DFT results

trigonal Ba3 O9 Sr1 Te2 (P-3m1)
functional: r2SCAN
permittivity at 633 nm (ε1): 1.3
permittivity at 633 nm (ε2): 1.6